Calculated properties

HSE06+SOC run on Cu2SiSeS2 [Imm2], holes finished: Seebeck coefficient at 900 K and a carrier concentration of 1e+18 cm⁻³ = 656 μV K⁻¹, Seebeck coefficient at 900 K and a carrier concentration of 1e+19 cm⁻³ = 473 μV K⁻¹, Seebeck coefficient at 900 K and a carrier concentration of 1e+20 cm⁻³ = 276 μV K⁻¹, Seebeck coefficient at 900 K and a carrier concentration of 1e+21 cm⁻³ = 101 μV K⁻¹
HSE06+SOC run on V2CaK2O7 [P-1], holes (remark: The holes are so heavy that they may hop rather than move in bands, which the calculation assumes) finished: Seebeck coefficient at 900 K and a carrier concentration of 1e+18 cm⁻³ = 796 μV K⁻¹, Seebeck coefficient at 900 K and a carrier concentration of 1e+19 cm⁻³ = 597 μV K⁻¹, Seebeck coefficient at 900 K and a carrier concentration of 1e+20 cm⁻³ = 399 μV K⁻¹, Seebeck coefficient at 900 K and a carrier concentration of 1e+21 cm⁻³ = 200 μV K⁻¹
HSE06+SOC run on Ti3GeO8 [C222], electrons finished: Seebeck coefficient at 900 K and a carrier concentration of 1e+18 cm⁻³ = -694 μV K⁻¹, Seebeck coefficient at 900 K and a carrier concentration of 1e+19 cm⁻³ = -495 μV K⁻¹, Seebeck coefficient at 900 K and a carrier concentration of 1e+20 cm⁻³ = -298 μV K⁻¹, Seebeck coefficient at 900 K and a carrier concentration of 1e+21 cm⁻³ = -114 μV K⁻¹
HSE06+SOC run on V2ScAgO7 [C2], holes finished: Seebeck coefficient at 900 K and a carrier concentration of 1e+18 cm⁻³ = 756 μV K⁻¹, Seebeck coefficient at 900 K and a carrier concentration of 1e+19 cm⁻³ = 558 μV K⁻¹, Seebeck coefficient at 900 K and a carrier concentration of 1e+20 cm⁻³ = 359 μV K⁻¹, Seebeck coefficient at 900 K and a carrier concentration of 1e+21 cm⁻³ = 163 μV K⁻¹
HSE06+SOC run on CsCaCO3F [P-62m], electrons finished: Seebeck coefficient at 900 K and a carrier concentration of 1e+18 cm⁻³ = -558 μV K⁻¹, Seebeck coefficient at 900 K and a carrier concentration of 1e+19 cm⁻³ = -361 μV K⁻¹, Seebeck coefficient at 900 K and a carrier concentration of 1e+20 cm⁻³ = -174 μV K⁻¹, Seebeck coefficient at 900 K and a carrier concentration of 1e+21 cm⁻³ = -29 μV K⁻¹
r²SCAN+SOC run on Cd2BaLi2Ge2 [R-3m], holes (remark: The undoped crystal's own electrons and holes change the coefficient by 10 μV/K or more up to 10²¹ per cm³ at 300 K, up to 10²¹ at 600 K and up to 10²¹ at 900 K, and the second set's often at heavier doping and lower temperature too. Those values, of which some even have their sign reversed, hang on the overlap, and on giving electrons and holes the same relaxation time. r2SCAN can close a real gap. HSE06 gives these bands no gap) finished: Seebeck coefficient at 900 K and a carrier concentration of 1e+18 cm⁻³ = -15 μV K⁻¹, Seebeck coefficient at 900 K and a carrier concentration of 1e+19 cm⁻³ = -15 μV K⁻¹, Seebeck coefficient at 900 K and a carrier concentration of 1e+20 cm⁻³ = -14 μV K⁻¹, Seebeck coefficient at 900 K and a carrier concentration of 1e+21 cm⁻³ = -4 μV K⁻¹
HSE06+SOC run on PtLi2O3 [C2/m], electrons finished: Seebeck coefficient at 900 K and a carrier concentration of 1e+18 cm⁻³ = -771 μV K⁻¹, Seebeck coefficient at 900 K and a carrier concentration of 1e+19 cm⁻³ = -572 μV K⁻¹, Seebeck coefficient at 900 K and a carrier concentration of 1e+20 cm⁻³ = -376 μV K⁻¹, Seebeck coefficient at 900 K and a carrier concentration of 1e+21 cm⁻³ = -194 μV K⁻¹
r²SCAN+SOC run on YP7 [P21/c], holes (remark: The undoped crystal's own electrons and holes change the coefficient by 10 μV/K or more up to 10¹⁸ per cm³ at 600 K and up to 10¹⁹ at 900 K, and the second set's often at heavier doping and lower temperature too. Those values, of which some even have their sign reversed, hang on the gap, and on giving electrons and holes the same relaxation time. r2SCAN usually makes a gap too narrow. HSE06 gives these bands a gap of 1.14 eV) finished: Seebeck coefficient at 900 K and a carrier concentration of 1e+18 cm⁻³ = -16 μV K⁻¹, Seebeck coefficient at 900 K and a carrier concentration of 1e+19 cm⁻³ = 391 μV K⁻¹, Seebeck coefficient at 900 K and a carrier concentration of 1e+20 cm⁻³ = 310 μV K⁻¹, Seebeck coefficient at 900 K and a carrier concentration of 1e+21 cm⁻³ = 124 μV K⁻¹
r²SCAN+SOC run on HgGeSe [Pmn21], electrons (remark: The undoped crystal's own electrons and holes change the coefficient by 10 μV/K or more up to 10¹⁹ per cm³ at 600 K and up to 10¹⁹ at 900 K, and the second set's often at heavier doping and lower temperature too. Those values hang on the gap, and on giving electrons and holes the same relaxation time. r2SCAN usually makes a gap too narrow. HSE06 gives these bands a gap of 0.45 eV) finished: Seebeck coefficient at 900 K and a carrier concentration of 1e+18 cm⁻³ = -119 μV K⁻¹, Seebeck coefficient at 900 K and a carrier concentration of 1e+19 cm⁻³ = -206 μV K⁻¹, Seebeck coefficient at 900 K and a carrier concentration of 1e+20 cm⁻³ = -189 μV K⁻¹, Seebeck coefficient at 900 K and a carrier concentration of 1e+21 cm⁻³ = -85 μV K⁻¹
r²SCAN+SOC run on 2H-MoTe2 [P63/mmc], electrons (remark: The undoped crystal's own electrons and holes change the coefficient by 10 μV/K or more up to 10¹⁹ per cm³ at 900 K, and the second set's often at heavier doping and lower temperature too. Those values hang on the gap, and on giving electrons and holes the same relaxation time. r2SCAN usually makes a gap too narrow. HSE06 gives these bands a gap of 1.15 eV) finished: Seebeck coefficient at 900 K and a carrier concentration of 1e+18 cm⁻³ = -330 μV K⁻¹, Seebeck coefficient at 900 K and a carrier concentration of 1e+19 cm⁻³ = -526 μV K⁻¹, Seebeck coefficient at 900 K and a carrier concentration of 1e+20 cm⁻³ = -355 μV K⁻¹, Seebeck coefficient at 900 K and a carrier concentration of 1e+21 cm⁻³ = -169 μV K⁻¹
r²SCAN+SOC run on TeOF2 [P21], electrons finished: Seebeck coefficient at 900 K and a carrier concentration of 1e+18 cm⁻³ = -734 μV K⁻¹, Seebeck coefficient at 900 K and a carrier concentration of 1e+19 cm⁻³ = -535 μV K⁻¹, Seebeck coefficient at 900 K and a carrier concentration of 1e+20 cm⁻³ = -338 μV K⁻¹, Seebeck coefficient at 900 K and a carrier concentration of 1e+21 cm⁻³ = -154 μV K⁻¹
r²SCAN+SOC run on La2Ti2O7 [Cmc21], electrons finished: Seebeck coefficient at 900 K and a carrier concentration of 1e+18 cm⁻³ = -749 μV K⁻¹, Seebeck coefficient at 900 K and a carrier concentration of 1e+19 cm⁻³ = -551 μV K⁻¹, Seebeck coefficient at 900 K and a carrier concentration of 1e+20 cm⁻³ = -354 μV K⁻¹, Seebeck coefficient at 900 K and a carrier concentration of 1e+21 cm⁻³ = -167 μV K⁻¹